{"formula": "RbZnAs", "sg": "P63/mmc", "xc": "r²SCAN", "bulk elastic modulus [GPa]": 36}
{"formula": "Ba2 Mg1 S2 Se2 Sr1", "sg": "Pm, No. 6", "case": "3:3 superlattice", "xc": "HSE12", "calculated band gap E_g [eV]": 2.97}
{"formula": "Cs1 Gd1 S1 Se1", "sg": "P2/m, No. 10", "case": "1:1 superlattice", "xc": "TASK", "calculated band gap E_g [eV]": 2.89}
{"formula": "Bi2 Cu1 In4 Ni1 Pd2", "sg": "P3m1, No. 156", "case": "2:2 superlattice", "xc": "r²SCAN", "formation energy from the elements [eV per atom]": -0.14}
{"formula": "Mg1 O6 Si2 Sn1", "case": "2D slab", "xc": "rev-vdW-DF2", "remark": "doubtful", "E_vac − E_VBM [eV]": 4.97}
{"formula": "C1 Hg1 N2", "sg": "R-3m, No. 166", "xc": "LDA", "direction-averaged hole mass m_h (harmonic mean) [m₀]": 0.639}
{"formula": "As1 Cd1 Fr1", "sg": "P-6m2, No. 187", "xc": "r²SCAN", "V/N [A^3/atom]": 36.3}
{"formula": "Cr1 Mo1 P2", "sg": "P-6m2, No. 187", "case": "2:2 superlattice", "xc": "vdW-DF2", "remark": "doubtful: it includes the strain energy of another functional's geometry", "formation energy from the elements [eV per atom]": -0.23}
{"formula": "Y2BiO2", "sg": "I4/mmm", "xc": "LAK", "formation energy from the elements [eV per atom]": -2.91}
{"formula": "Ta6GaPt", "sg": "Pm-3", "xc": "MS2", "calculated band gap E_g [eV]": 0.00}
{"formula": "Ag2 Cu1 Ni1", "sg": "Cmm2, No. 35", "case": "2:2 superlattice", "xc": "EV93", "calculated band gap E_g [eV]": 0.00}
{"formula": "Ag2PbS3", "sg": "Cmc21", "xc": "r²SCAN", "V/N [A^3/atom]": 25.4}
{"formula": "CsKBa2Sb2", "sg": "P-3m1", "case": "1 + 1 superlattice", "xc": "GGA-PBEsol", "formation energy from the elements [eV per atom]": -0.81}
{"formula": "Ti4Sn2CP", "sg": "P-6m2", "case": "2 + 2 superlattice", "xc": "PET-OMat-S (machine-learned potential)", "bulk elastic modulus [GPa]": 120}
{"formula": "c-BAs", "xc": "HSE", "volumetric mass density [g/cm^3]": 5.246, "mean nearest-neighbor separation [angstrom]": 2.066, "cell parameter a [angstrom]": 4.770, "As–neighbour distance averaged over the 4 closest atoms [angstrom]": 2.066, "lab value": "density = 5.22 g/cm³ (zincblende, 300 K), a = 4.77 Å (zincblende)"}
{"formula": "Cu6 In1 Ti1", "sg": "Pmm2, No. 25", "case": "1:1 superlattice", "xc": "AM05", "density of electronic states g(E) within roughly 0.4 eV on either side of the Fermi level [states/eV per atom]": 0.523}
{"formula": "Ir1 Ni4", "sg": "I4/m, No. 87", "xc": "r²SCAN", "density of electronic states g(E) within roughly 0.4 eV on either side of the Fermi level [states/eV per atom]": 1.163, "spin polarization around the Fermi energy [%]": -41.77, "largest single-site spin moment (m_max) [μ_B]": 0.792}
{"formula": "Ge1 O4 Sn1", "sg": "Cmmm, No. 65", "xc": "r²SCAN", "V/N [A^3/atom]": 10.7}
{"formula": "Fe4 Ga1 In1", "sg": "P-3m1, No. 164", "case": "2:2 superlattice", "xc": "r²SCAN", "magnetic moment [Bohr magnetons per atom]": 1.69}
{"formula": "Ag1 B1 Pt1", "sg": "P-3m1, No. 164", "case": "4:4 superlattice", "xc": "HSE", "calculated band gap E_g [eV]": 0.00}
{"formula": "B1 W2", "sg": "Pbcn, No. 60", "xc": "MS2", "remark": "doubtful: it includes the strain energy of another functional's geometry", "formation energy from the elements [eV per atom]": -0.01, "lab value": "B1 W2 (I4/mcm): formation enthalpy = -87 kJ/mol (single crystal)"}
{"formula": "Zr6CdIn", "sg": "Pm-3", "case": "1 + 1 superlattice", "xc": "PET-OMAD-S (machine-learned potential)", "Debye temperature from elastic wave velocities [K]": 271.9}
{"formula": "Co2Pt", "sg": "Pnma", "xc": "GGA-PBEsol", "V/N [A^3/atom]": 12.1}
{"formula": "N1 Y3 Zn1", "sg": "P4/mmm, No. 123", "xc": "r²SCAN", "V/N [A^3/atom]": 21.0}
{"formula": "Ag5 Au5 Pt2", "sg": "Pmmm, No. 47", "case": "1:1 superlattice", "xc": "rSCAN", "density of electronic states g(E) within roughly 0.4 eV on either side of the Fermi level [states/eV per atom]": 0.342}
{"formula": "VW2Si3C6", "sg": "P3m1", "xc": "r²SCAN", "density of electronic states g(E) within roughly 0.4 eV on either side of the Fermi level [states/eV per atom]": 0.383}
{"formula": "TaCoIr", "sg": "Pmmm", "case": "1 + 1 superlattice", "xc": "r²SCAN", "formation energy from the elements [eV per atom]": -0.40}
{"formula": "C3 Hf4 S1", "sg": "Cmmm, No. 65", "xc": "GGA-PBEsol", "density of electronic states g(E) within roughly 0.4 eV on either side of the Fermi level [states/eV per atom]": 0.250}
{"formula": "γ′-NbCo₃", "xc": "r²SCAN", "formation energy from the elements [eV per atom]": -0.01, "lab value": "NbCo3 (phase not stated): formation enthalpy = -14.1 kcal/mol (298 K)"}
{"formula": "Na2ZnFeF6", "sg": "Amm2", "case": "2 + 2 superlattice", "xc": "PBEsol+DMFT", "highest long-lived on-site d-electron moment in the paramagnetic (PM) phase [μ_B]": 3.917, "max. instantaneous d moment [μ_B]": 3.927}
{"formula": "Ag1 Au1 Bi2 Cu1 In1", "sg": "Pm, No. 6", "case": "2:2 superlattice", "xc": "GGA-PBEsol", "V/N [A^3/atom]": 23.2}
{"formula": "Ca1 Na2 Sb2 Sr1", "sg": "P-4m2, No. 115", "case": "3:3 superlattice", "xc": "M05", "calculated band gap E_g [eV]": 3.28}